With r2SCAN, we obtain for NiPt3 in #166 an E_f of -0.05 eV/atom.
With r2SCAN, we obtain for Y6Nb3C8 in #162 a bulk modulus B of 160 GPa.
Calculations on Mg3Co4ZnSnGe3 in P4/nmm with r2SCAN yield a magnetization M of 0.00 μB/atom.
Experiment gives MgSe (phase not stated) a formation enthalpy of -65.2 kcal/mol (298 K). Calculations on NiAs-type magnesium selenide with r2SCAN yield an E_f of -1.20 eV/atom.